With PBEsol at r²SCAN's lattice, we obtain for a pair made of N-site C and Al-site Hf (C_N–Hf_Al) in wurtzite aluminum nitride [P6_3mc, No. 186] (charge 0, C3v symmetry, atom: the defect's C, with 3 Al and 1 Hf as neighbours) a largest wavenumber from the one-atom partial Hessian (rest of the lattice frozen) of 757 cm-1.
Calculations on a pair made of C-site N and a C monovacancy (N_C–V_C) in 3C-silicon carbide (3C polytype, charge 0, Cs symmetry, atom: the defect's N, with 3 Si as neighbours) with PBEsol at r²SCAN's lattice yield a largest wavenumber from the one-atom partial Hessian (rest of the lattice frozen) of 694 cm-1.